DFT results

| crystal | case | functional | remark | oxygen-17 quadrupolar coupling C_Q [MHz] |
|---|---|---|---|---|
| amorphous In-Ga-Zn-O (In:Ga:Zn = 1:4:1) | O atom (bonded to 3 Ga; 1.65 Å from the defect) at an O vacancy (charge +2; the missing O was bonded to 2 Ga and 1 Zn; nearest metals Ga at 1.6 Å, Ga at 2.4 Å, Zn at 2.7 Å, Ga at 3.0 Å and Ga at 3.5 Å) | HSE06 on r²SCAN geometries | such values missed their lab check; a learned potential made the glass; includes a lasting rearrangement of the glass | 6.53 |